Computed values

Compound, Functional, Ta–N bond length in the adsorbate [Å]
Ta(CH3OH)(CH3O)2N adsorbed on N-terminated ε-TaN(10-11), rev-vdW-DF2, 2.01